Crystal; Symmetry; Case; Functional; Remark; Result
As2 Ca1 Cu4; R3̄m, rhombohedral; Zn incorporated on the Cu sublattice (next to 4 As and 6 Cu), site fraction 1/16; GAM; -; DOS within ~0.4 eV of EF 0.200 states/eV per atom
Ag1 La4 Pt3; Pmm2, orthorhombic; Zn incorporated on the Ag sublattice, site fraction 1/4; r2SCAN+D3(BJ)-ATM; -; DOS within ~0.4 eV of EF 0.773 states/eV per atom
Ba2 Hg1 P1 Sb1; P2₁/m, monoclinic; -; DFT-PBEsol; -; "VRH shear modulus G 15.63 GPa; E_Hill 40.06 GPa; νH 0.281; aggregate compressional wave velocity VP 2.907 km/s; shear sound speed (polycrystalline) 1.603 km/s"
Fe8 Ni1 Pt3; Pmmm, orthorhombic; neutral Fe vacancy defect (site 4 of 5), 48 atoms per supercell; r2SCAN+rVV10; -; "DOS within ~0.4 eV of EF 0.666 states/eV per atom; spin polarisation near the Fermi level -64.69 %; net magnetic moment of the simulation cell (spin only) 101.3 μ_B; max. atomic spin moment ms 3.231 μ_B"
orthorhombic silicon disulfide; Ibam, orthorhombic; Li incorporated on the Si sublattice, site fraction 1/12; r2SCAN+D3(BJ); -; "net magnetic moment of the simulation cell (spin only) 1 μ_B; max. atomic spin moment ms 0.343 μ_B"
Co7 Ge6 Zr4; Im3̄m, cubic; Sn incorporated on the Ge sublattice, site fraction 1/12; DFT-HSE06; -; DOS within ~0.4 eV of EF 0.421 states/eV per atom
delta-AuSn; P6₃/mmc, hexagonal; Pt incorporated on the Au sublattice, site fraction 1/16; DFT-r2SCAN; -; DOS within ~0.4 eV of EF 0.324 states/eV per atom
Mg3CdO4; Pmn21; Hg substituting for Cd, 1 in 4; DFT-HSE06; doubtful: it includes the strain energy of another functional's geometry; substitutional energy 1.76 eV
Bi2 Ca3 Sb1; P6₃/mcm, hexagonal; -; DFT-r2SCAN; doubtful: the k-mesh, or the interpolation on it, may be too coarse; "cell parameter a 8.368 Å; unit-cell edge length c 6.756 Å"
Co1 Ga1 Mn1 Nb1; -; (110)-oriented film, ca. 10 Å thick, outermost cobalt exchanged for rhodium; DFT-r2SCAN; -; net magnetization 0.81 Bohr magnetons per atom
Ba3 Sr1; C2/m, monoclinic; (100) surface plane, 9.2 Å thick layer; DFT-r2SCAN; -; E_surf 0.32 J m⁻²
Ga2 S4 Sb1; I4/m, tetragonal; -; MACE-MPA-0 (machine-learned potential); -; bulk modulus 15 GPa